DFT results

| compound | symmetry | case | method | remark | result |
|---|---|---|---|---|---|
| Na4MnN2S | P4/mmm, no. 123 | - | GGA-PBEsol | - | theoretical band gap Eg 0.00 eV |
| 2H-barium manganite | P6_3/mmc, no. 194 | - | LDA+U | not the ground state; doubtful: it includes the strain energy of another functional's geometry | energy relative to the P63cm phase 0.880 meV atom⁻¹ |
| lutetium tantalate | Imm2, no. 44 | - | r²SCAN | doubtful | orientationally averaged effective hole mass (harmonic average) 1.303 mₑ |
| PdIrSi | P-62m, no. 189 | - | r²SCAN+rVV10 | doubtful: it includes the strain energy of another functional's geometry | enthalpy of formation -0.55 eV per atom |
| ScPtSb | F-43m, no. 216 | keeping the ScNiSb lattice | PET-OMat-S (machine-learned potential) | without LO-TO splitting | highest Γ-point phonon frequency 282 1/cm |
| SiSn | Pm-3m | - | r²SCAN+rVV10 | doubtful: it includes the strain energy of another functional's geometry | energy relative to the Amm2 phase 203.9 meV atom⁻¹ |
| rubidium hexafluorotitanate | P-3m1, no. 164 | - | GGA-PBE | - | polycrystalline shear modulus in the Voigt-Reuss-Hill approximation 8.97 GPa; VRH-averaged elastic modulus E 23.59 GPa; elastic stiffness constant C11 43.00 GPa; elastic stiffness constant C12 16.51 GPa; elastic stiffness constant C13 11.34 GPa |
| Mg3VO4 | Pm-3m, no. 221 | - | revPBE | - | magnetic moment per atom 0.00 μB/atom |